Calculated properties

Within r2SCAN+rVV10, Nb2SiO7 in C2 is found to have a formation energy of -2.9 eV/atom.
Within r2SCAN+rVV10, O3STe2 in P21, monoclinic is found to have a formation energy of -0.9 eV/atom.